compound	symmetry	case	method	result	experiment
cubic InTi3N(111)	Pm-3m	-	r2SCAN meta-GGA	surface energy 1.9 J/m2	-
monoclinic Ti2Sc3N4	C2/m	-	r2SCAN meta-GGA	resistivity at 300 K of a square wire 8 nm wide in r2SCAN, with any correction for spin-orbit coupling 52.8 μΩ cm; Drude lifetime of the electrons at 300 K in r2SCAN, with any correction for spin-orbit coupling 15.6 fs; phonon-limited resistivity at 77 K by Ziman's formula in r2SCAN, with any correction for spin-orbit coupling 1.85 μΩ cm; plasma energy in r2SCAN, with any correction for spin-orbit coupling 2.73 eV; rise of the phonon-limited resistivity with temperature at 300 K in r2SCAN, with any correction for spin-orbit coupling 0.481 % per K; ratio of the highest to the lowest resistivity by direction in r2SCAN, with any correction for spin-orbit coupling 1.64	-
rhombohedral GaAgSiO4	R3c	-	DFT (PBEsol)	bulk modulus 53 GPa	-
tetragonal SnGaZnSb3	I-42d	-	r2SCAN+rVV10	bulk modulus 52 GPa	-
hexagonal ordered Mg0.25Cd0.75	P63/mmc	-	DFT-LDA	bulk modulus 65 GPa	bulk modulus = 40.1 GPa (Voigt average from measured stiffnesses)
rhombohedral Ga2Hf5C3	R-3m	-	Ziman's formula (on r2SCAN's electron-phonon coupling, with PBEsol's spin-orbit correction)	rise of the phonon-limited resistivity with temperature at 300 K in r2SCAN, with any correction for spin-orbit coupling 0.373 % per K	-
orthorhombic NiTeO3	Pnma	-	Boltzmann equation in r2SCAN+U	share of the lattice thermal conductivity that is tunnelling between modes at 300 K by the Boltzmann equation in r2SCAN+U 8.16 %; mean width of the phonons, as a share of their frequency, at 300 K by the Boltzmann equation in r2SCAN+U 2.51 %	-
ScAl7N8	Cm	-	r2SCAN+rVV10	volume 11 Å³/atom	-
triclinic FeBiLi4Te2O12	P1	-	r2SCAN meta-GGA	magnetic moment 0.0 μB/atom	-
tetragonal ordered Mg0.25Zn0.75Se	I-42m	-	AMSET without the carriers' screening of phonons (r2SCAN's bands fitted to HSE06's, with spin-orbit coupling)	share of polar phonons in the pure crystal's scattering of electrons at 600 K 97 %; ratio of the best axis's peak power factor with electrons at 600 K by AMSET to the worst axis's at that doping 1.0; peak power factor with electrons at 600 K by AMSET along the best axis 3.9 μW/(cm K²); conductivity with 10¹⁹ electrons per cm³ at 600 K by AMSET 136 S/cm; mobility with 10¹⁹ electrons per cm³ at 600 K by AMSET 85 cm²/(V s)	-
V2SiO4	Fd-3m	-	r2SCAN+U	lowest optical vibration 209 cm⁻¹	-
Mg2HgZn2Se5	I-4m2	-	strained cells' levels (r2SCAN, without spin-orbit coupling)	electrons' deformation potential 4.3 eV	-
tetragonal AgHoTe2	P-421m	-	HSEsol, of the electrons alone, at long wavelengths	birefringence 0.131; refractive index 3.092	-
orthorhombic SnSc3Sb2	Cmcm	spin-orbit: if heavy	the bands' velocities (r2SCAN, with PBEsol's spin-orbit correction)	plasma energy in r2SCAN, with any correction for spin-orbit coupling 2.08 eV	-
orthorhombic Al3NdCaO7	Cmm2	-	fully quasi-harmonic phonons in HSE06 (with r2SCAN's k-mesh correction)	mean linear thermal expansion at 300 K in the full quasi-harmonic approximation by HSE06 8.4 10⁻⁶/K	-
infinite-layer CuBaO2	-	-	r2SCAN meta-GGA	magnetic moment 0.0 μB/atom	-